First-principles data

Cu3Au2Al2 (space group C2/m) was studied in r2SCAN, where its elastic constant C46 equals -2.7 GPa.